Computed values

Compound & Space group & Functional & Remark & Result & expt. \\
\hline
tetragonal Cs$_2$HgO$_2$(001)/cubic BaS(100) & - & r2SCAN+rVV10 with HSE06 band edges & - & VBO (Cs$_2$HgO$_2$ relative to BaS) -1.39 eV; CBO (Cs$_2$HgO$_2$ relative to BaS) -1.04 eV & - \\
orthorhombic SiSe$_2$(110) contacted by hexagonal AuSn(10$\bar{1}$0) & - & r2SCAN+rVV10 with HSE06 band edges & this method failed a lab check: a barrier's change between two metals on one substrate & φ$_{Bn}$ 0.510 eV; φ$_{Bp}$ 2.15 eV & - \\
intermetallic CaLaAg$_4$ & Imm2 & r2SCAN meta-GGA & - & work of adhesion on sapphire(0001) (r2SCAN) 2.13 J/m²; r2SCAN ratio of work of adhesion on sapphire(0001) to work of cohesion 1.18 & - \\
cubic PbTe(111) on a cubic ZrO$_2$(111) substrate & - & r2SCAN+rVV10 & - & work of separation per unit area 0.290 J/m²; closest atomic contact across the interface 2.82 Å; dipole-induced potential shift at the interface -0.0466 eV & - \\
intermetallic Li$_2$Tl & Cmcm & r2SCAN meta-GGA & - & compression modulus 28 GPa & - \\
Ba$_{0.5}$Pb$_{0.5}$Hf$_{0.5}$Sn$_{0.5}$O$_3$/SrZr$_{0.75}$Hf$_{0.25}$O$_3$ heterojunction, coherently strained to (001)-oriented Ca$_{0.5}$Pb$_{0.5}$HfO$_3$ & - & a dielectric-dependent hybrid with spin–orbit coupling & this method failed a lab check: barrier for electrons & CBO (SrZr$_{0.75}$Hf$_{0.25}$O$_3$ relative to Ba$_{0.5}$Pb$_{0.5}$Hf$_{0.5}$Sn$_{0.5}$O$_3$) 0.841 eV & - \\
I-42d CuAlSe2(101) on Fdd2 Sr3As4(110) & - & r2SCAN+rVV10 & - & work of separation per unit area 0.786 J/m²; closest atomic contact across the interface 2.33 Å; dipole-induced potential shift at the interface 1.01 eV & - \\
rhombohedral NaLuS$_2$(0001) on an orthorhombic Ag$_2$GeS$_3$(010) substrate & - & r2SCAN+rVV10 & - & work of separation per unit area 0.744 J/m²; closest atomic contact across the interface 2.59 Å; dipole-induced potential shift at the interface -3.48 eV & - \\
F-43m BN(110) on Ia-3 Tm2O3(110) & - & r2SCAN+rVV10 & - & work of separation per unit area 1.96 J/m²; closest atomic contact across the interface 1.48 Å; dipole-induced potential shift at the interface 2.98 eV & - \\
I4122 CdAs2(100) on F-43m InP(111)A, fit 2 & - & r2SCAN+rVV10 with HSE06 band edges & - & VBO (CdAs$_2$ relative to InP) 0.154 eV; CBO (CdAs$_2$ relative to InP) -0.318 eV & - \\
Fm-3m Pt(100) on Fd-3m ZnAl2S4(100) & - & r2SCAN+rVV10 & - & closest atomic contact across the interface 2.23 Å & - \\
TiSi2 on CdSe(0001) & - & r2SCAN with HSE06 band edges & this method failed a lab check: a barrier's change between two contacts on one III–V crystal; this method failed a lab check: a barrier's change between two nitrides or other such compounds on Si or Ge & φ$_{Bn}$ -0.182 eV; φ$_{Bp}$ 1.60 eV & - \\
Ba2YNbO6 & Fm-3m & r2SCAN meta-GGA & - & density 6.06 g/cc; energy relative to the most stable decomposition products -68 meV atom⁻¹; energy of cohesion 6.56 eV/atom & density = 6.11 g/cm³ \\
P63/mmc Mg(10-11) on Pca21 ZrO2(110), fit 3 & - & r2SCAN+rVV10 with HSE06 band edges & this method failed a lab check: a barrier's change between two metals on one substrate & φ$_{Bn}$ 1.25 eV; φ$_{Bp}$ 4.25 eV & Mg on ZrO2: Schottky barrier for electrons = 2.6 eV (ALD film on (100) Si, internal photoemission) \\
Ca2YO3 & Immm & r2SCAN meta-GGA & - & rigidity modulus 88 GPa; E 217 GPa & - \\
cubic TiIr$_3$(110) on a monoclinic Al$_2$O$_3$(100) substrate & - & r2SCAN+rVV10 & this method failed a lab check: work of separation & work of separation per unit area 1.30 J/m² & - \\